1. bare Ni(111), ordered monolayer of the alcohol C4H10O (R-OH → RO* + ½ H2, R = butyl), 3.85 molecules per nm², 1 per cell: BEEF-vdW on rev-vdW-DF2 geometries (remark: not checked against measurements; uncertain by about 0.2 μB) adsorbate-induced shift in the spin moment of the FM slab 0.2 μB per molecule